pristine Cu(111), reaction Hf(OiPr)4 → Hf(OiPr)3* + OiPr* (Hf(OiPr)4 = tetraisopropoxohafnium) at a full inhibitor layer of acetylacetone (enol) (bound by Hacac → C5H7O2* + ½ H2; 2.7 per nm²), less one molecule per cell,, 1.48 nm² supercell, gas pressure 10 Pa by transition-state theory on rev-vdW-DF2//r2SCAN+rVV10 (remark: not checked against measurements; a product has no bond to the surface, and might desorb; from a constrained structure, not a true saddle; the inhibitors move aside, over an unknown barrier; with estimated vibrations) => log10 of the reverse rate constant in s⁻¹ (250 °C) -3.8
bare Ru(0001), reaction NiCp2 → C10H9Ni* + H* (by C-H scission; NiCp2 = bis(cyclopentadienyl)nickel), 1.01 nm² cell, gas at 10 Pa by transition-state theory on r2SCAN+rVV10 (remark: this method missed its lab check on sticking probabilities; crowded by its periodic images) => log10 of the reverse rate constant in s⁻¹ (250 °C) 6.5, log10 of the reaction probability per collision (250 °C) 0.0
Cu₂O(100) model of the Cu native oxide, with 5.6 bridging OH sites per nm², reaction [C4H9S]* + MoCl5 → Cl* + [C4H9S]MoCl4 at a full inhibitor layer of butanethiol (bound by BuSH + OH* → C4H9S* + H2O; 5.6 per nm²), 1.43 nm² supercell, gas pressure 10 Pa by transition-state theory on rev-vdW-DF2//r2SCAN+rVV10 (remark: not checked against measurements; a higher saddle may lie on the way; a surface atom is drawn up, over an unknown barrier; from a constrained structure, not a true saddle; includes a rearrangement of the surface; other bonds change too; the top may be a constrained point on the way into the layer; with estimated vibrations) => log10 of the reverse rate constant in s⁻¹ (400 °C) 6.2
bare Mo(110), reaction Hf(NMe2)4 → C8H23HfN4* + H* (by C-H scission; Hf(NMe2)4 = tetrakis(dimethylamido)hafnium) at a full inhibitor layer of acetylacetone (enol) (bound by Hacac → C5H7O2* + ½ H2; 3.3 per nm²), 1.54 nm² cell, gas at 10 Pa by transition-state theory on rev-vdW-DF2//r2SCAN+rVV10 (remark: not checked against measurements; a product has no bond to the surface, and might desorb; with estimated vibrations) => log10 of the reverse rate constant in s⁻¹ (250 °C) 0.9
amorphous Si3N4 with 4.3 NH2 and 4.3 NH per nm², carrying the product of N-H* + Ru(EtCp)(dmpd) → N-Ru(EtCp)* + Hdmpd, reaction Ru(EtCp)* + H2 → RuH(EtCp)* + H* (with that H on an atom that held the fragment), 1.16 nm² cell, gas at 10 Pa by transition-state theory on ωB97M-V//r2SCAN+rVV10 (remark: not checked against measurements; a higher saddle may lie on the way; an unconfirmed saddle; from a constrained structure, not a true saddle; its edge-sharing tetrahedra may be unusually reactive; one patch of a glass that a learned potential made; the precursor's own reaction is doubtful; the reference surface relaxed to a lower form; the slab has a lower form) => log10 of the reverse rate constant in s⁻¹ (250 °C) 4.5
pristine W(110), reaction Ta(NMe2)5 → Ta(NMe2)4* + NMe2* (Ta(NMe2)5 = pentakis(dimethylamido)tantalum) at a full inhibitor layer of butanethiol (bound by BuSH → C4H9* + S* + ½ H2; 2.7 per nm²), 1.48 nm² supercell, gas pressure 10 Pa by transition-state theory on rev-vdW-DF2//r2SCAN+rVV10 (remark: not checked against measurements; a product has no bond to the surface, and might desorb; an unconfirmed saddle; the inhibitors move aside, over an unknown barrier; with estimated vibrations) => log10 of the reverse rate constant in s⁻¹ (250 °C) 2.3
TiN(111) capped by 1 ML O in the next-layer N positions, with one in three O bearing H, reaction O-H* + Mo(cht)(CO)3 → O-Mo(CO)3(cht·H)* (Mo(cht)(CO)3 = tricarbonyl(cycloheptatriene)molybdenum), 0.93 nm² supercell, gas pressure 10 Pa by transition-state theory on r2SCAN+rVV10 (remark: this method missed its lab check on sticking probabilities; a higher saddle may lie on the way; a lower path may exist; a structure isn't fully relaxed; crowded by its periodic images; with estimated vibrations) => log10 of the reverse rate constant in s⁻¹ (250 °C) 3.2
clean C54-TiSi₂(001), reaction MoO2Cl2 → MoOCl2* + O* at a full inhibitor layer of pyridine (bound by pyridine → C5H4N* + H*; 3.8 per nm²), 1.57 nm² supercell, gas pressure 10 Pa by transition-state theory on r2SCAN+rVV10 (remark: not checked against measurements; a lower path may exist; from a constrained structure, not a true saddle; the rate leaves out the wait in a deeper state, so may be far too fast; the slab has a lower form; the top may be a constrained point on the way into the layer; with estimated vibrations) => log10 of the reverse rate constant in s⁻¹ (400 °C) 4.5
non-crystalline HfO₂ with 6.7 surface OH groups per square nanometer, reaction O-H* + HfCp(NMe2)3 → O-Hf(C5H5)(NMe2)2* + HNMe2 (HfCp(NMe2)3 = (cyclopentadienyl)tris(dimethylamido)hafnium) at a full inhibitor layer of iodoethane (bound by EtI → C2H5* + I*; 1.7 per nm²), 1.19 nm² supercell, gas pressure 10 Pa by transition-state theory on ωB97M-V//r2SCAN+rVV10 (remark: not checked against measurements; a spectator ligand has slipped on or left its metal; from a constrained structure, not a true saddle; one patch of a glass that a learned potential made; with estimated vibrations) => log10 of the reverse rate constant in s⁻¹ (250 °C) 6.8
amorphous WO₃ surface bearing 4.1 OH groups per square nanometer, a model of the native oxide on W metal, reaction OH* + Hacac → acac* + H2O (Hacac = acetylacetone (enol)), 1.46 nm² supercell, gas pressure 10 Pa by transition-state theory on r2SCAN+rVV10 (remark: this method missed its lab check on sticking probabilities; one patch of a glass that a learned potential made; other bonds change too; with estimated vibrations) => log10 of the reverse rate constant in s⁻¹ (250 °C) 10.4
non-crystalline SiO₂ with 4.1 surface OH groups per square nanometer, reaction O-H* + Hf(NMe2)4 → O-Hf(NMe2)3* + HNMe2 (Hf(NMe2)4 = tetrakis(dimethylamido)hafnium) at a full inhibitor layer of butyltrihydroxysilane (bound by Si(nBu)(OH)3 + H* → SiC4H11O2* + H2O; 2.8 per nm²), less one molecule per cell,, 1.45 nm² supercell, gas pressure 10 Pa by transition-state theory on r2SCAN+rVV10 (remark: not checked against measurements; from a constrained structure, not a true saddle; one patch of a glass that a learned potential made; the slab has a lower form; with estimated vibrations) => log10 of the reverse rate constant in s⁻¹ (250 °C) 2.6, log10 of the reaction probability per collision (250 °C) 0.0
pristine Co(0001), reaction MoO2Cl2 → MoOCl2* + O* at a full inhibitor layer of acetylacetone (enol) (bound by Hacac → C5H7O2* + ½ H2; 2.7 per nm²), 1.47 nm² supercell, gas pressure 10 Pa by transition-state theory on optB88-vdW//r2SCAN+rVV10 (remark: not checked against measurements; from a constrained structure, not a true saddle; the inhibitors move aside, over an unknown barrier; the top may be a constrained point on the way into the layer; with estimated vibrations) => log10 of the reverse rate constant in s⁻¹ (400 °C) 4.5
non-crystalline Al₂O₃ with 7.2 surface OH groups per square nanometer, reaction [C2H3O2]* + Hf(NMe2)4 → NMe2* + [C2H3O2]Hf(NMe2)3* (Hf(NMe2)4 = tetrakis(dimethylamido)hafnium) at a full inhibitor layer of acetic acid (bound by AcOH + OH* → C2H3O2* + H2O; 5.4 per nm²), less one molecule per cell,, 1.11 nm² supercell, gas pressure 10 Pa by transition-state theory on HSE06-D3(BJ)//r2SCAN+rVV10 (remark: not checked against measurements; in the adsorbed product the ligand only bridges to the surface; one patch of a glass that a learned potential made; the reference layer relaxed to a lower form; the slab has a lower form; with estimated vibrations) => log10 of the reverse rate constant in s⁻¹ (250 °C) -1.6
AlN(0001) with 3/4 ML NH₂ and 1/4 ML NH₃ on the top-layer Al atoms, reaction N-H* + MoO2Cl2 → N-MoO2Cl* + HCl, 1.00 nm² supercell, gas pressure 10 Pa by transition-state theory on rev-vdW-DF2//r2SCAN+rVV10 (remark: this method missed its lab check on sticking probabilities; a higher saddle may lie on the way; a lower path may exist; other bonds change too; the adsorbed by-product has given its proton to another atom; the polar slab has an unscreened field; the saddle may be that of another motion) => log10 of the reverse rate constant in s⁻¹ (250 °C) 2.9
wurtzite-type CoO(0001) surface with a bridging OH coverage of 5.7 nm⁻² (model of the native oxide of Co), reaction MoOF4 → MoOF3* + F*, 1.40 nm² supercell, gas pressure 10 Pa by transition-state theory on optB88-vdW//r2SCAN+rVV10 (remark: r2SCAN+rVV10 missed its lab check on sticking probabilities; a higher saddle may lie on the way; other bonds change too; this method nearly closes the oxide's gap) => log10 of the reverse rate constant in s⁻¹ (250 °C) 7.5
non-crystalline Ta₂O₅ with 4.7 surface OH groups per square nanometer, reaction [C2H5O]* + HfCl4 → Cl* + [C2H5O]HfCl3 at a full inhibitor layer of ethanol (bound by EtOH + OH* → C2H5O* + H2O; 4.7 per nm²), 1.27 nm² supercell, gas pressure 10 Pa by transition-state theory on optB88-vdW//r2SCAN+rVV10 (remark: not checked against measurements; from a constrained structure, not a true saddle; in the adsorbed product the ligand only bridges to the surface; one patch of a glass that a learned potential made; the products lie above the transition state; the slab has a lower form; the top may be a constrained point on the way into the layer; with estimated vibrations) => log10 of the reverse rate constant in s⁻¹ (250 °C) 3.3